Cd8Zn4Se3S5Te4 in P1 | PBE+D3 (remark: doubtful: it includes the strain energy of another functional's geometry) | excess enthalpy over a mechanical mixture of Cm Cd2ZnSe2Te and Cm Cd2ZnS2Te: -0.557 meV/atom